HSE06@PBE predicts that a 2D sheet of BiSbTe3 has a calculated band gap of 1.19 eV.